Simulation summary

Q: What does LDA give for AuBrCsRb (space group F4̄3m)?
A: The calculated band gap is 2.95 eV.

Q: What does PET-OMat-S (machine-learned potential) give for Ba₂S₂Se (space group C2/m)?
A: The volume is 32.0 Å³ per atom.

Task: estimate the HSEsol result for Ca₂PdPt (space group Fm3̄m).
Answer: calculated band gap 0.00 eV

Q: What does GGA-PBEsol give for HfO₅Y₂ (space group C2/c)?
A: The calculated band gap is 4.54 eV.

Task: estimate the PET-OMAD-S (machine-learned potential) result for Al₂InSrZn (space group Imm2) (remark: without LO-TO splitting).
Answer: highest zone-center phonon frequency 312 cm⁻¹

Q: What does GGA-PBEsol give for CuIr₂Nb (space group P4/mmm)?
A: The density of states within about 0.2 eV of the Fermi level is 0.255 states/eV per atom and the mean Fermi velocity is 4.987 10⁵ m/s.

Task: estimate the AM05 result for AuNi₂PdSn₈ (space group I4/mmm).
Answer: volume 21.6 Å³ per atom

Q: What does DD-r2SCANH give for AlGaIn₂S₄ (space group Cm)?
A: The calculated smallest direct gap is 2.257 eV.